Simulation summary

formula; symmetry; theory; bulk modulus B0 [GPa]; experimental value
CuTaO₃; C2/m; DFT-PBEsol; 53; -
YbRe3O12; P63/m; DFT (r2SCAN); 28; -
arsenic dioxide (AsO₂); Pnma; r2SCAN+D4; 42; -
KLiBi₂S₄; R3̄m; r2SCAN+rVV10; 47; -
Sc₃Pt₂; P3̄m1; DFT (r2SCAN); 117; -
Cu7Ge3; C2/m; DFT (r2SCAN); 133; -
Hg₄TeS₃; Pmn2₁; DFT (r2SCAN); 52; -
La₅Ir₂; C2/c; DFT (r2SCAN); 45; -
TaNb₂Au; Cmmm; DFT (r2SCAN); 187; -
Zr3Zn2O; P4132; DFT (r2SCAN); 134; -
L11 silver antimony telluride; -; DFT (r2SCAN); 52; AgSbTe2 (Fm-3m): bulk modulus 45 GPa
Fe₃Ga₂Si₄; Cmcm; DFT (r2SCAN); 188; -
Ni(OH)F; R3m; r2SCAN+U+rVV10; 83; -
VB₃; C2/m; DFT (r2SCAN); 275; -
NaMgAu₅; I4̄m2; DFT (r2SCAN); 96; -
Sr₂Pt₆Al; C2/m; r2SCAN+rVV10; 143; -
BaCu₃O₄; Cmmm; r2SCAN+rVV10; 92; -
Li2IrIn; F-43m; DFT-PBEsol; 92; -
Mn₄RuGe₃; P3̄1m; DFT (r2SCAN); 120; -
LiScCr₂O₈; I4̄m2; r2SCAN+U; 101; -
Sc₃CoC₄; Immm; r2SCAN+rVV10; 188; -
KTeS3; P-1; DFT (r2SCAN); 13; -
cubic Sr2Si; Fm-3m; DFT (r2SCAN); 31; -
Pt2Al; Pnma; DFT (r2SCAN); 225; -